Computed values

## AgAlTiS4 [C2]
PBEsol results
E_form: -0.88 eV per atom

## AgCu7 [P-6m2], at 9 GPa
PET-OMat-S (machine-learned potential) results
mean atomic volume: 12.9 Å3/atom